First-principles data

HISS+SOC gives the (100) surface of RhSbO4 [I41md] (9.8 Å film) (remark: doubtful) an electron affinity of 6.1 eV.
SOGGA predicts that Zn₂BeSTe₂(101̄0) [P6₃mc, hexagonal] (slab thickness = 6.9 Å) has an electron affinity of 3.5 eV.